DFT results

Formula, Space group, System, Functional, Remark, Result
Mo, Im-3m, "free-standing 1.04 nm diameter [110] nanowire, 24 atoms per repeat", RPBE on rescaled r2SCAN geometries, not checked against measurements, formation energy per atom relative to the parent bulk crystal at 0 K 1.093 eV atom⁻¹; effective surface energy γ_eff at 0 K (excess energy per nominal area) 2.86 J/m2
CoSi2, "Fm-3m, #225", "suspended (111)-oriented film, 0.51 nm in thickness,, 5 atomic planes, both surfaces truncated at the Si plane 1.53 Å above the next Si plane", PBEsol on rescaled r2SCAN geometries, not checked against measurements, energy per atom relative to the bulk crystal at 0 K (excess atoms referenced to diamond-structure Si) 0.567 eV atom⁻¹; excess energy per unit nominal surface area at 0 K with diamond-structure silicon as the reference for surplus atoms 1.86 J/m2
MoP, "P-6m2, #187", "freestanding 0.81-nm-diameter nanowire oriented along the [10-10] direction, 20 atoms/cell, cell formula Mo10P10", DFT-r2SCAN, not checked against measurements; partly reconstructed from the ideal cut, formation energy per atom relative to the parent bulk crystal at 0 K 1.090 eV atom⁻¹; effective surface energy γ_eff at 0 K (excess energy per nominal area) 2.45 J/m2
Al2Cu, "I4/mcm, #140", "suspended (110)-oriented film, 1.41 nm in thickness,, 13 atomic planes, both surfaces truncated at the Al plane 1.35 Å above the next Al plane", PBEsol on rescaled r2SCAN geometries, not checked against measurements, energy ΔE above the bulk crystal at T = 0 K with Al metal as the reservoir for atoms in excess of stoichiometry 0.150 eV atom⁻¹; surface energy per nominal area at 0 K (excess atoms referenced to Al metal) 1.18 J/m2
AlRh, "Pm-3m, #221", "freestanding 1.46-nm-diameter nanowire oriented along the [100] direction, 38 atoms/cell, cell formula Al19Rh19", PBEsol on rescaled r2SCAN geometries, not checked against measurements, formation energy per atom relative to the parent bulk crystal at 0 K 0.558 eV atom⁻¹; effective surface energy γ_eff at 0 K (excess energy per nominal area) 2.49 J/m2
Ru, "P6_3/mmc, #194", "suspended (10-10)-oriented film, 3.05 nm in thickness,, 26 atomic layers thick, outermost Ru layer on each side 0.78 Å from the subsurface layer before relaxation", RPBE on rescaled r2SCAN geometries, not checked against measurements, formation energy per atom relative to the parent bulk crystal at 0 K 0.155 eV atom⁻¹; effective surface energy γ_eff at 0 K (excess energy per nominal area) 2.74 J/m2
Co, "P6_3/mmc, #194", "freestanding 0.46-nm-diameter nanowire oriented along the [2-1-10] direction, 4 atoms per period", DFT-PBEsol, not checked against measurements, formation energy per atom relative to the parent bulk crystal at 0 K 1.677 eV atom⁻¹; effective surface energy γ_eff at 0 K (excess energy per nominal area) 3.01 J/m2
RuSi, "Pm-3m, #221", "suspended (100)-oriented film, 0.44 nm in thickness,, 3 atomic planes thick, silicon outermost on each side", RPBE on rescaled r2SCAN geometries, not checked against measurements, energy per atom relative to the bulk crystal at 0 K (excess atoms referenced to diamond-structure Si) 0.608 eV atom⁻¹; excess energy per unit nominal surface area at 0 K with diamond-structure silicon as the reference for surplus atoms 1.68 J/m2
Ag, "Fm-3m, #225", "suspended (111)-oriented film, 3.08 nm in thickness,, 13 ML thick", DFT-r2SCAN, not checked against measurements, formation energy per atom relative to the parent bulk crystal at 0 K 0.064 eV atom⁻¹; effective surface energy γ_eff at 0 K (excess energy per nominal area) 0.91 J/m2
Ta, "Im-3m, #229", "freestanding 0.46-nm-diameter nanowire oriented along the [100] direction, 3 atoms per period", RPBE on rescaled r2SCAN geometries, not checked against measurements, formation energy per atom relative to the parent bulk crystal at 0 K 2.533 eV atom⁻¹; effective surface energy γ_eff at 0 K (excess energy per nominal area) 2.52 J/m2
AlIr, "Pm-3m, #221", "freestanding 1.53-nm-diameter nanowire oriented along the [110] direction, 58 atoms/cell, cell formula Al29Ir29", RPBE on rescaled r2SCAN geometries, not checked against measurements, formation energy per atom relative to the parent bulk crystal at 0 K 0.511 eV atom⁻¹; effective surface energy γ_eff at 0 K (excess energy per nominal area) 2.28 J/m2
RhSi, P213, "free-standing 1.16 nm diameter [110] nanowire, 54 atoms per repeat, as Rh27Si27", DFT-r2SCAN, not checked against measurements, formation energy per atom relative to the parent bulk crystal at 0 K 0.559 eV atom⁻¹; effective surface energy γ_eff at 0 K (excess energy per nominal area) 2.01 J/m2
WC, P-6m2, "free-standing 1.21 nm diameter [2-1-10] nanowire, 32 atoms per repeat, as W16C16", PBEsol on rescaled r2SCAN geometries, not checked against measurements, formation energy per atom relative to the parent bulk crystal at 0 K 0.952 eV atom⁻¹; effective surface energy γ_eff at 0 K (excess energy per nominal area) 4.45 J/m2
Rh, "Fm-3m, #225", "freestanding 0.44-nm-diameter nanowire oriented along the [110] direction, 3 atoms per period", DFT-r2SCAN, "not checked against measurements; the relaxation wasn't fully converged; magnetic here, unlike the bulk, perhaps spuriously", formation energy per atom relative to the parent bulk crystal at 0 K 2.111 eV atom⁻¹; effective surface energy γ_eff at 0 K (excess energy per nominal area) 2.72 J/m2
Cu, Fm-3m, "free-standing 0.54 nm thick (100) film, 3 atomic layers", PBEsol on rescaled r2SCAN geometries, not checked against measurements, formation energy per atom relative to the parent bulk crystal at 0 K 0.474 eV atom⁻¹; effective surface energy γ_eff at 0 K (excess energy per nominal area) 1.79 J/m2
ZrN, "Fm-3m, #225", "freestanding 0.63-nm-diameter nanowire oriented along the [100] direction, 12 atoms/cell, cell formula Zr6N6", RPBE on rescaled r2SCAN geometries, not checked against measurements, formation energy per atom relative to the parent bulk crystal at 0 K 0.749 eV atom⁻¹; effective surface energy γ_eff at 0 K (excess energy per nominal area) 1.56 J/m2
TaP, "I4_1md, #109", "freestanding 0.6-nm-diameter nanowire oriented along the [100] direction, 6 atoms/cell, cell formula Ta3P3", RPBE on rescaled r2SCAN geometries, not checked against measurements, formation energy per atom relative to the parent bulk crystal at 0 K 1.048 eV atom⁻¹; effective surface energy γ_eff at 0 K (excess energy per nominal area) 1.58 J/m2
TaN, P-6m2, "free-standing 0.75 nm diameter [2-1-10] nanowire, 12 atoms per repeat, as Ta6N6", RPBE on rescaled r2SCAN geometries, not checked against measurements, formation energy per atom relative to the parent bulk crystal at 0 K 1.044 eV atom⁻¹; effective surface energy γ_eff at 0 K (excess energy per nominal area) 2.86 J/m2
CoAl, Pm-3m, "free-standing 1.27 nm thick (100) film, 9 atomic layers, both faces Al-terminated", DFT-PBEsol, not checked against measurements, energy ΔE above the bulk crystal at T = 0 K with Al metal as the reservoir for atoms in excess of stoichiometry 0.167 eV atom⁻¹; surface energy per nominal area at 0 K (excess atoms referenced to Al metal) 1.51 J/m2
TiSi2, "Fddd, #70", "suspended (111)-oriented film, 1.98 nm in thickness,, slab of 32 atomic planes with two silicon-terminated surfaces, each cut 0.28 Å above the next silicon plane, indexed with a shortest and c longest", RPBE on rescaled r2SCAN geometries, not checked against measurements; partly reconstructed from the ideal cut, energy per atom relative to the bulk crystal at 0 K (excess atoms referenced to diamond-structure Si) 0.153 eV atom⁻¹; excess energy per unit nominal surface area at 0 K with diamond-structure silicon as the reference for surplus atoms 1.70 J/m2
PtSi, "Pnma, #62", "freestanding 1.03-nm-diameter nanowire oriented along the [010] direction, 20 atoms/cell, cell formula Pt10Si10", RPBE on rescaled r2SCAN geometries, not checked against measurements, formation energy per atom relative to the parent bulk crystal at 0 K 0.510 eV atom⁻¹; effective surface energy γ_eff at 0 K (excess energy per nominal area) 1.37 J/m2
Os, "P6_3/mmc, #194", "suspended (11-20)-oriented film, 0.69 nm in thickness,, 5 ML thick", RPBE on rescaled r2SCAN geometries, not checked against measurements, formation energy per atom relative to the parent bulk crystal at 0 K 0.971 eV atom⁻¹; effective surface energy γ_eff at 0 K (excess energy per nominal area) 3.73 J/m2
AlRu, "Pm-3m, #221", "suspended (100)-oriented film, 1.94 nm in thickness,, 13 atomic planes thick, aluminum outermost on each side", DFT-r2SCAN, not checked against measurements, energy ΔE above the bulk crystal at T = 0 K with Al metal as the reservoir for atoms in excess of stoichiometry 0.056 eV atom⁻¹; surface energy per nominal area at 0 K (excess atoms referenced to Al metal) 0.65 J/m2
MoSi2, I4/mmm, "free-standing 0.39 nm thick (001) film, 3 atomic layers, both faces Si-terminated and cut 1.29 Å above the next Mo layer", DFT-r2SCAN, "not checked against measurements; the relaxation wasn't fully converged; magnetic here, unlike the bulk, perhaps spuriously", formation energy per atom relative to the parent bulk crystal at 0 K 1.042 eV atom⁻¹; effective surface energy γ_eff at 0 K (excess energy per nominal area) 2.44 J/m2